Calculated properties

## H loss from MoO(OH)Br2* to give MoO2Br2* and H* on the Si-terminated (10-11) facet of hexagonal-phase MoSi2
RPBE//rev-vdW-DF2 results
activation barrier from the adsorbed reactant: 0.78 eV

## the reaction CH3C* → CH2C* + H* on Si-terminated TaSi2(10-12)
r2SCAN+rVV10//rev-vdW-DF2 results
remark: the same calculation in rev-vdW-DF2 missed its lab check
activation barrier from the adsorbed reactant: 0.87 eV

## loss of one H atom from adsorbed CH3OH to the Ru(10-11) surface, leaving CH3O* and H*
RPBE//rev-vdW-DF2 results
activation barrier from the adsorbed reactant: 0.70 eV
energy of the transition state relative to the gas-phase reactant: 0.47 eV

## the reaction Al(acac)Cl* → AlCl* + acac* on Al-terminated θ-CuAl2(001), acac: acetylacetonate
r2SCAN+rVV10//rev-vdW-DF2 results
remark: the same calculation in rev-vdW-DF2 missed its lab check; the surface itself rearranges; DFT didn't follow the whole path
activation barrier from the adsorbed reactant: 0.85 eV

## loss of one Cl atom from adsorbed SiCl3CH3 to the Cu(111) surface, leaving SiCl2CH3* and Cl*
r2SCAN+rVV10//rev-vdW-DF2 results
remark: the same calculation in rev-vdW-DF2 missed its lab check
activation barrier from the adsorbed reactant: 0.79 eV
energy of the transition state relative to the gas-phase reactant: 0.25 eV

## HCOOH* dissociation to HCOO* + H* on F/Ir(111) with 11.6 F atoms/nm², 1.03 nm² cell
RPBE//rev-vdW-DF2 results
remark: the barrier may be too high, as the path starts above the reactants' lowest state
activation barrier from the adsorbed reactant: 1.25 eV
reverse activation barrier from the separately adsorbed products: 1.00 eV
energy of the transition state less that on the clean surface, both relative to the gas: 0.08 eV

## reaction C2H2* → 2 CH* on Si-terminated MnP-type RhSi(011) (axes b < a < c)
RPBE//rev-vdW-DF2 results
activation barrier from the adsorbed reactant: 2.60 eV
energy of the transition state relative to the gas-phase reactant: 0.98 eV

## dissociation of Nb(N(CH3)2)* into Nb* and N(CH3)2* on Si-terminated NbSi2(10-12)
rev-vdW-DF2 results
remark: this method missed its lab check
activation barrier from the adsorbed reactant: 1.05 eV

## hydrogen transfer to the surface (CH2* → CH* + H*) on Si-terminated CoSi2(111) with an initial Si adatom density of 16.1 nm⁻², 1.12 nm² cell
rev-vdW-DF2 results
remark: this method missed its lab check on clean surfaces' barriers
activation barrier from the adsorbed reactant: 1.70 eV
reverse activation barrier from the separately adsorbed products: 1.12 eV
energy of the transition state less that on the clean surface, both relative to the gas: 0.65 eV

## the reaction Ni(CH3CH(CH3)NC(CH3)NC(CH3)CH3)(iPr-amd)* → Ni(iPr-amd)* + CH3CH(CH3)NC(CH3)NC(CH3)CH3* on Ni-terminated δ-Ni2Si(100) (axes b < a < c), iPr-amd: N,N'-diisopropylacetamidinate
r2SCAN+rVV10//rev-vdW-DF2 results
remark: the same calculation in rev-vdW-DF2 missed its lab check
activation barrier from the adsorbed reactant: 0.12 eV

## SiFI3* dissociation to SiFI2* + I* on the NiSi(111) surface exposing both Ni and Si
RPBE//rev-vdW-DF2 results
remark: the reactant is unbound in this method, so this means little
activation barrier from the adsorbed reactant: 0.26 eV

## reaction Ti(cyclo[CCHCHCHCHCH])* → Ti* + cyclo[CCHCHCHCHCH]* on Si-terminated C54-TiSi2(111)
rev-vdW-DF2 results
remark: this method missed its lab check; only an estimate, as no saddle converged
activation barrier from the adsorbed reactant: 1.08 eV

## reaction Al(N(CH3)2)2(Cp)* → Al(N(CH3)2)(Cp)* + N(CH3)2* on Al-terminated RuAl(100)
RPBE//rev-vdW-DF2 results
activation barrier from the adsorbed reactant: 0.71 eV
energy of the transition state relative to the gas-phase reactant: -0.34 eV

## the reaction W((CH3)3CN)2(N(CH3)2)* → W((CH3)3CN)(N(CH3)2)* + (CH3)3CN* on Si-terminated tetragonal WSi2(112)
r2SCAN+rVV10//rev-vdW-DF2 results
remark: the same calculation in rev-vdW-DF2 missed its lab check
activation barrier from the adsorbed reactant: 1.30 eV

## reaction Ir(acac)(CO)2* → Ir(CH3C(O)CHC(CH2)O)(CO)2* + H* on Al/Ir-terminated IrAl(110), acac: acetylacetonate
RPBE//rev-vdW-DF2 results
activation barrier from the adsorbed reactant: 1.39 eV
energy of the transition state relative to the gas-phase reactant: 0.47 eV

## dissociation of adsorbed SiHCl2 into SiHCl* and Cl* on Si-terminated NiSi2(111)
rev-vdW-DF2 results
remark: this method missed its lab check
activation barrier from the adsorbed reactant: 0.71 eV